Computed values

1. AlH(CH3)2* + CuI* → AlH(CH3)2I* + Cu* over Al/Cu-terminated η2-CuAl(001), axes labelled so that b < c < a: harmonic transition-state theory on r2SCAN+rVV10//rev-vdW-DF2 (remark: the same calculation in rev-vdW-DF2 missed its lab check on barriers) log10 of the forward rate coefficient in s⁻¹ per surface site at 200 °C, for unit coverages of the reactants -1.1, log10 of the forward rate coefficient in s⁻¹ per surface site at 300 °C, for unit coverages of the reactants 1.4, log10 of the forward rate coefficient in s⁻¹ per surface site at 400 °C, for unit coverages of the reactants 3.2, log₁₀(k_−1/s⁻¹), reverse step, per site with θ = 1 for each reacting adsorbate, T = 300 °C 8.1
2. reaction Rh(acac)(CO)2* + O* → Rh(CO)2* + CH3C(O)2CHC(CH3)O* on Rh(100), acac: acetylacetonate: harmonic transition-state theory on r2SCAN+rVV10//rev-vdW-DF2 (remark: the same calculation in rev-vdW-DF2 missed its lab check on barriers; only an estimate, as no saddle converged) log10 of the forward rate coefficient in s⁻¹ per surface site at 200 °C, for unit coverages of the reactants -16.5, log10 of the forward rate coefficient in s⁻¹ per surface site at 300 °C, for unit coverages of the reactants -11.3, log10 of the forward rate coefficient in s⁻¹ per surface site at 400 °C, for unit coverages of the reactants -7.7, log₁₀(k_−1/s⁻¹), reverse step, per site with θ = 1 for each reacting adsorbate, T = 300 °C -3.8
3. reaction Ni(iPr-dad)2* + O* → Ni(CH3CH(CH3)NCHCHNC(CH3)CH3)(iPr-dad)* + OH* on Ni(111), iPr-dad: 1,4-diisopropyl-1,4-diazabutadiene: harmonic transition-state theory on rev-vdW-DF2 (remark: this method missed its lab check on barriers) log10 of the forward rate coefficient in s⁻¹ per surface site at 200 °C, for unit coverages of the reactants 3.6, log10 of the forward rate coefficient in s⁻¹ per surface site at 300 °C, for unit coverages of the reactants 5.2, log10 of the forward rate coefficient in s⁻¹ per surface site at 400 °C, for unit coverages of the reactants 6.3
4. reaction MoO2(acac)2* → MoO2(acac)* + acac* on Mo(110) precovered with 4.6 O per nm², 1.75 nm² cell, acac: acetylacetonate: harmonic transition-state theory on rev-vdW-DF2 (remark: this method missed its lab check on clean surfaces' barriers; DFT didn't follow the whole path; may be too fast, as any rise to the separated fragments isn't counted; further bonds break past the saddle) base-10 logarithm of the forward reaction rate constant in s⁻¹ at 200 °C 3.1, base-10 logarithm of the forward reaction rate constant in s⁻¹ at 300 °C 4.8, base-10 logarithm of the forward reaction rate constant in s⁻¹ at 400 °C 6.1, log10 of the reactive sticking coefficient at 300 °C, neglecting site blocking by the layer 0.0